Calculated properties

rev-vdW-DF2 predicts that the (100) face of YNbSn [P4/nmm, tetragonal] (8.3-Å-thick slab) has a work function Φ of 3.9 eV.

DFT-PBEsol predicts that Ta replacing Nb (site 3 of 3) in Nb5V [C2/m, monoclinic] (1-in-20 replacement) has a ΔE_sub of 0.0 eV.

DFT-HSE06 predicts that B replacing Ga (5-fold site) in Ga2GeO5 [Pnnm, orthorhombic] (1-in-8 replacement) (remark: doubtful: it includes the strain energy of another functional's geometry) has a ΔE_sub of 0.5 eV.

PET-OMat-S (machine-learned potential) gives Fe replacing Ni (8-fold site) in CaCu5-type YbNi5 (1-in-30 replacement) a ΔE_sub of 0.1 eV.

DFT-HSE06 predicts that wolframite-type ScTaO4 [P2/c] has a computed widest gap in the density of states around E_F of 5.832 eV and a computed E_gap (HOMO-LUMO) of 5.832 eV.

DFT-PBEsol predicts that a neutral vacant Ge site (site 2 of 13) in SnGe13 [P1, triclinic] (supercell size: 28 atoms) has a near-Fermi-level density of states (DOS, window half-width ≈ 0.4 eV) of 0.229 states/eV per atom.

sX-LDA predicts that the (100) face of Cs4RhO4 [I4/m, tetragonal] (17.2-Å-thick slab) (remark: not the ground state) has an ionization energy of 2.4 eV.

DFT-r2SCAN gives Ru4Zn2GaGe [P4/mmm, tetragonal] a unit-cell edge length a of 4.229 angstrom and a c of 5.985 angstrom.

DFT-HSE06 predicts that the (100) face of LaYSbO2 [I4mm, tetragonal] (3.9-Å-thick slab) has a computed bandgap of 0.0 eV.

DFT-r2SCAN predicts that BaPdP [P-6m2, hexagonal] has a V/N of 24 Å³ per atom.

rev-vdW-DF2 predicts that a 2D slab of HfTaSe [P4/nmm, tetragonal] (1-layer-thick film) (remark: doubtful) has a near-Fermi-level density of states (DOS, window half-width ≈ 0.2 eV) of 0.664 states/eV per atom.

DFT-PBEsol predicts that the (100) face of BaZnTiSe4 [P4/nbm, tetragonal] (16.3-Å-thick slab) has an electron affinity (EA) of 4.2 eV.